* 2-atom Au cluster on hydroxylated α-Al2O3(0001), with 15.3 bridging OH per nm², lowest form found, unreacted with the surface: rev-vdW-DF2 (remark: the same calculation in r2SCAN+rVV10 missed its lab check) binding energy per atom against isolated adatoms (positive if bound) 1.11 eV, energy to detach one atom as an isolated adatom 2.21 eV, energy per atom relative to the bulk metal 1.45 eV, binding energy per atom against free atoms (positive if bound) 1.92 eV
* cluster of 5 Co atoms on Cu(111), lowest form found, unreacted with the surface: RPBE (remark: the same calculation in r2SCAN+rVV10 missed its lab check) binding energy per atom against isolated adatoms (positive if bound) 0.74 eV, energy to detach one atom as an isolated adatom 1.11 eV, energy per atom relative to the bulk metal 1.21 eV, binding energy per atom against free atoms (positive if bound) 3.14 eV, energy to split into adsorbed clusters of 3 and 2 atoms 1.59 eV